Relaxed structures from a DFT study of Sr on Zr's site next to a vacancy of O in ZrO2 (P21/c); on the O site with 3 Zr at a mean 2.09 Å

They can include metastable forms, forms that only their symmetry keeps from distorting, and reference structures, such as a clean host or a free molecule. Many lattices were held, and may come from another functional. Learned potentials proposed many of the starting structures, and made any amorphous part.

A supercell with the defect (95 O, 1 Sr and 47 Zr atoms, charge -1, net moment 1 μB), relaxed in HSE06:
143
Lattice="-4.2917 -10.4497 -5.2508 4.2917 -10.4497 5.2508 -11.1685 5.2249 5.2802" pbc="T T T"
Zr -3.37 -10.227 -3.728
O -4.965 -9.121 -2.711
O -4.508 -11.785 -2.456
O -4.499 -6.594 -2.504
O -7.751 -9.514 -1.87
O -2.632 -14.79 -1.818
O -2.611 -9.549 -1.838
O -2.654 -4.394 -1.817
Zr -6.056 -10.675 -1.513
Zr -6.056 -5.462 -1.531
Zr -3.83 -13.281 -1.096
Zr -8.965 -8.058 -1.09
Zr -3.815 -8.069 -1.09
O -2.069 -17.488 -0.874
O -7.268 -12.155 -0.772
O -2.127 -12.165 -0.792
O -2.099 -6.954 -0.777
O -12.399 -6.941 -0.78
O -7.253 -6.944 -0.782
O -5.386 -14.415 -0.108
O -0.239 -14.383 -0.137
O -10.524 -9.179 -0.111
O -5.372 -9.189 -0.096
O -0.238 -9.185 -0.142
O -10.502 -3.957 -0.103
O -5.418 -3.986 -0.102
O -0.224 -3.975 -0.117
O -0.07 -19.466 0.037
O -10.067 -6.494 0.14
O -4.923 -6.515 0.123
O -4.932 -11.727 0.152
O -3.059 -13.956 0.807
O -3.031 -8.751 0.802
O -8.19 -8.742 0.796
O -13.229 -3.558 0.811
O -8.204 -3.492 0.83
O -3.088 -3.565 0.853
Zr -1.3 -18.092 1.09
Zr -1.345 -12.862 1.094
Zr -6.503 -12.843 1.119
Zr -11.643 -7.62 1.109
Zr -6.491 -7.621 1.111
Zr -1.338 -7.604 1.101
Zr -11.616 -2.391 1.137
Zr -6.493 -2.39 1.127
Zr -1.353 -2.404 1.093
Zr 0.864 -10.274 1.417
Zr -4.244 -15.452 1.547
Zr 0.918 -15.447 1.523
Zr -4.239 -10.234 1.543
Zr -4.274 -5.023 1.54
Zr 0.92 -4.983 1.515
Zr -4.236 0.214 1.526
Zr -9.397 -10.231 1.552
Zr -9.392 -5.008 1.552
O -2.551 -16.599 1.814
O -2.519 -11.341 1.841
O -7.671 -6.105 1.833
O -7.687 -0.878 1.846
O -7.68 -11.346 1.86
O -12.818 -6.127 1.865
O -2.549 -6.142 1.85
O -2.547 -0.914 1.857
O -0.674 -14.353 2.49
O -5.799 -14.322 2.523
O -10.957 -9.093 2.524
O -5.798 -9.108 2.523
O -0.568 -9.089 2.535
O -10.939 -3.879 2.537
O -5.82 -3.881 2.526
O -0.661 -3.885 2.514
O -5.804 1.346 2.51
O -0.198 -11.796 2.74
O -0.218 -6.542 2.746
O -5.345 -17.019 2.763
O -5.346 -11.788 2.776
O -10.49 -11.723 2.792
O -10.491 -6.566 2.762
O -5.357 -6.583 2.754
O -10.497 -1.342 2.789
O -5.362 -1.338 2.766
O -8.6 -14.773 3.445
O -3.476 -14.788 3.43
O -8.618 -9.551 3.427
O -3.46 -9.552 3.432
O -3.5 -4.345 3.447
O -8.645 0.915 3.442
O -8.642 -4.348 3.475
Zr -6.916 -15.892 3.749
Zr -1.758 -10.687 3.735
Zr -12.082 -5.46 3.728
Zr -6.917 -5.45 3.749
Zr -1.789 -5.427 3.727
Zr -6.942 -0.208 3.737
Zr -12.073 -10.664 3.753
Zr -6.901 -10.658 3.753
Zr -12.076 -0.219 3.755
Zr -9.777 -13.262 4.188
Zr -4.669 -13.281 4.172
Zr 0.475 -13.317 4.185
Zr -9.814 -8.067 4.162
Zr -4.675 -8.055 4.17
Zr 0.4 -7.997 4.153
Zr -9.823 -2.828 4.188
Zr -4.684 -2.836 4.177
Zr -9.878 2.455 4.168
O -8.089 -6.981 4.429
O 2.13 -12.347 4.524
O -2.951 -12.174 4.468
O -8.091 -12.137 4.497
O -2.948 -6.951 4.471
O -8.112 -1.725 4.468
O -1.09 -9.177 5.139
O -6.251 -3.952 5.143
O -6.229 -9.176 5.153
O -10.957 -11.664 5.404
O -5.76 -11.711 5.4
O -0.641 -11.724 5.388
O -10.976 -6.513 5.354
O -5.779 -6.479 5.354
O -0.617 -6.506 5.383
O -10.938 -1.277 5.41
O -5.786 -1.262 5.395
O -10.878 3.894 5.511
O 1.334 -8.87 5.885
O -9.066 -8.747 6.058
O -3.912 -8.72 6.066
O -9.089 -3.476 6.146
O -3.904 -3.506 6.051
O -9.049 1.715 6.07
Zr -7.359 -7.571 6.386
Zr -2.217 -7.609 6.376
Zr -7.337 -2.368 6.386
Zr -5.119 -10.206 6.814
Zr -5.126 -5.008 6.816
O -8.636 -6.123 6.938
O -8.545 -11.361 7.117
O -3.362 -6.092 7.089
O -8.529 -0.86 7.095
O -6.544 -3.738 7.74
O -6.711 -9.118 7.787
O -6.131 -6.612 7.928
Sr -7.941 -5.259 9.06
